Calculated properties

HSE06+D3 run on Zn2TeI2 (R-3m) finished: net magnetic moment μ = 0.00 μB per atom
an independent-particle absorption spectrum (r2SCAN+rVV10, shifted to HSE06's gap) run on ZnNa4PCl3 (P4/nmm) finished: optical birefringence at 589 nm = 0.124, index of refraction at 589 nm = 2.13, calculated absorption onset relative to the band gap = 0.33 eV
r2SCAN run on TaHS (R-3m) finished: mean atomic volume = 13.8 Å³ per atom
HSE06 run on NiK2Sb2 (Cmcm) finished: calculated E_g (direct) = 1.19 eV
HSE06 run on Sn2P2Se6 (P21/c) finished: calculated E_g (direct) = 1.88 eV; vs expt.: band gap = 1.73 eV (single crystal)
PBEsol, harmonic run on NaHgBi (F-43m) finished: softest optical mode frequency at q = 0 in GGA-PBEsol (negative if unstable) = 85 cm⁻¹, PBEsol maximum zone-center phonon frequency without the nonanalytic term = 151 cm⁻¹, minimum phonon wavenumber over wave vectors that double the unit cell (DFT-PBEsol, negative when imaginary) = 30 cm⁻¹, most negative phonon frequency (PBEsol, 0 if no imaginary modes) = 0 cm⁻¹, upper edge of the PBEsol phonon spectrum = 163 cm⁻¹, mean vibrational frequency calculated with the PBEsol functional = 93 cm⁻¹
r2SCAN run on Zr2Ho2O7 pyrochlore finished: electronic part of the relative permittivity (ε_el) = 4.40, lowest optical phonon frequency at Γ = 35 cm⁻¹, highest optical phonon frequency for q → 0 including the nonanalytic term = 783 cm⁻¹, average frequency of the IR-active modes = 108 cm⁻¹
r2SCAN+rVV10 run on PdP4S5 (Cm) (remark: without LO-TO splitting) finished: maximum zone-center phonon frequency (no LO-TO splitting) = 497 cm⁻¹
r2SCAN run on NbC (P63/mmc) finished: calculated density = 7.34 g/cc, signed distance to the hull of all other phases (positive above) = 384 meV atom⁻¹, cohesive energy E_c = 7.28 eV/atom, density of states at the Fermi level = 0.42 per eV per atom; vs expt.: NbC (Fm-3m): density = 7.6 g/cm³ (given as specific gravity); NbC (NaCl type, Fm-3m): cohesive energy = 8.31 eV per atom
r2SCAN+rVV10 run on CoSeI (Pmmn) finished: ΔE_f = -0.24 eV/atom
rev-vdW-DF2 run on β-HfNBr (R-3m) finished: ΔE_f = -1.77 eV/atom
HSE06 run on CdCsP (Cmcm) finished: net magnetic moment μ = 0.00 μB per atom